[N12] In6Te2Se3S in P3m1, #156, Pb-on-In substitution (site 6 of 6), 1 in 18 (remark: doubtful: it includes the strain energy of another functional's geometry): substitution energy = 1.05 eV
[DFT-LDA] La2NiCuGe2 in P-6m2, #187 (remark: doubtful: it includes the strain energy of another functional's geometry): formation energy = -0.62 eV per atom
[r²SCAN] L10 VIr, Au-on-vanadium substitution, 1 in 16: lattice constant a = 2.741 Å, lattice constant c = 3.662 Å, mean distance from the doped site to its 12 nearest neighbours = 2.737 Å, change in volume per atom = 0.857 %
[HSE] Fe2Pt3 in Fdd2, #43, (1 0 0)-oriented surface, 6.9 Å film (remark: doubtful: it includes the strain energy of another functional's geometry): surface energy = 1.53 J/m²